HSE06 run on ordered Ga₀.₂₅Al₀.₇₅As₀.₇₅Sb₀.₂₅ (space group P3m1), (11-20) surface plane, 8.2 Å thick film finished: average nearest-neighbor distance = 2.455 Å, z_max − z_min of the slab's atomic positions = 7.209 Å, minimum interatomic distance = 2.401 Å
r²SCAN+rVV10 run on magnesium manganese chloride MgMn₂Cl₆ (space group C2/m), two-dimensional (2D) nanosheet, thickness of 2 layers (remark: not the ground state) finished: average nearest-neighbor distance = 2.515 Å, thickness d from the bottommost to the topmost atom = 8.634 Å, mean interlayer distance = 5.844 Å
r2SCAN run on palladium gallium oxide PdGaO₂ (space group R-3m), (11-20) surface plane, 4.4 Å thick film finished: average nearest-neighbor distance = 1.901 Å, z_max − z_min of the slab's atomic positions = 2.976 Å, minimum interatomic distance = 1.827 Å
HSE06 run on La3AgO6 (space group P2/m), (110) surface, 6.4 Å film finished: average nearest-neighbor distance = 2.152 Å, z_max − z_min of the slab's atomic positions = 5.088 Å, minimum interatomic distance = 1.976 Å
r2SCAN run on intermetallic ZrPd₂Au (space group I4/mmm), (100) surface plane, 8.1 Å thick film finished: average nearest-neighbor distance = 2.792 Å, z_max − z_min of the slab's atomic positions = 6.273 Å, minimum interatomic distance = 2.760 Å
PBEsol run on intermetallic LaYInGa, film, in (110) orientation,, about 8 Å thick, with tin in place of the outermost indium finished: average nearest-neighbor distance = 3.136 Å, thickness d from the bottommost to the topmost atom = 5.910 Å, distance from a substituted site to the nearest host atom in the film = 3.141 Å
HSE06 run on mercury zinc telluride Hg₂ZnTe₃ (space group I-4m2), (100) surface plane, 6.7 Å thick film finished: average nearest-neighbor distance = 2.715 Å, z_max − z_min of the slab's atomic positions = 4.994 Å, minimum interatomic distance = 2.617 Å
r2SCAN run on La₄N₂O (space group R-3m), (11-20) surface plane, 3.6 Å thick film finished: average nearest-neighbor distance = 2.322 Å, z_max − z_min of the slab's atomic positions = 2.173 Å, minimum interatomic distance = 2.263 Å
r2SCAN run on niobium zinc silicide Nb₄ZnSi (space group P4/mcc), (101) surface plane, 3.9 Å thick film finished: average nearest-neighbor distance = 2.549 Å, z_max − z_min of the slab's atomic positions = 2.894 Å, minimum interatomic distance = 2.468 Å
HSE06 run on ordered Cd₀.₈Hg₀.₂S₀.₂Se₀.₈ (space group Imm2), (100) surface plane, 4.3 Å thick film finished: average nearest-neighbor distance = 2.546 Å, z_max − z_min of the slab's atomic positions = 2.785 Å, minimum interatomic distance = 2.461 Å
r2SCAN run on TlCNS (space group Pbcm), (010) surface, 13.3 Å film finished: average nearest-neighbor distance = 1.722 Å, z_max − z_min of the slab's atomic positions = 12.14 Å, minimum interatomic distance = 1.181 Å
r2SCAN run on ordered Hf₀.₅Zr₀.₅TiAs (space group I4mm), (100) surface plane, 3.7 Å thick film finished: average nearest-neighbor distance = 2.669 Å, z_max − z_min of the slab's atomic positions = 2.479 Å, minimum interatomic distance = 2.619 Å